[r²SCAN+rVV10] α-cristobalite SiO2(101) with 4.9 Cl per nm², etch step (*O)3SiCl + HF(g) → (*O)2SiClF + *OH (HF breaking the Si-O back bond), 1.63 nm² cell (remark: this method missed its lab check on barriers): reaction barrier measured from the adsorbed initial state = 1.26 eV, transition-state energy minus the sum of the isolated reactant energies = 0.97 eV, reverse barrier = 0.49 eV, overall energy barrier (largest rise from any state to a later one) = 1.26 eV